Calculated properties

At the r2SCAN with semicore states level, a Ga atom (bonded to 4 O at 1.84 to 1.86 Å) in reduced-density amorphous InGaZnO4 (ρ = 5.53 g cm⁻³) (pristine, quenched model 6) (remark: such values missed their lab check; a learned potential made the glass) shows a quadrupole interaction constant C_Q of the ⁷¹Ga nucleus of -18.4 MHz.